Relaxed structures from a DFT study of the gas-phase protolysis TaH3I2 + H2 → TaH4I + HI

They can include metastable forms and fragments. Learned potentials proposed many of the starting structures.

The products' complex (5 H, 2 I and 1 Ta atoms, singlet), relaxed in ωB97X-D3(BJ):
8
pbc="F F F"
Ta -0.189 -0.2 -0.484
H 0.216 -1.444 -1.627
H 0.401 -1.715 0.247
H 0.344 0.383 -2.033
I -2.775 0.085 -0.434
I 0.631 0.002 2.169
H 0.715 1.311 -0.382
H 0.657 1.579 2.544
